Calculated properties

| compound | space group | system | method | remark | result |
|---|---|---|---|---|---|
| Sc3SnO | Pm-3m | - | r²SCAN | the crystal is unstable | exothermicity of the reaction with Mg(s) 1.52 eV per Mg atom |
| Cu4Al | P213 | (111) surface | r²SCAN | - | surface energy γ 1.66 J m⁻² |